compound & method & remark & log10(k$_f$/s⁻¹) at 200 °C & log10(k$_f$/s⁻¹) at 300 °C & log10(k$_f$/s⁻¹) at 400 °C \\
\hline
decomposition of adsorbed Mo((CH$_3$)$_3$CNH)(NH$_2$) to adsorbed Mo(NH$_2$) and (CH$_3$)$_3$CNH on the (001) surface of β-Mo$_2$N terminated by molybdenum and nitrogen & harmonic transition-state theory on RPBE//rev-vdW-DF2 & the program warned about an electronic state & -0.2 & 2.1 & 3.7 \\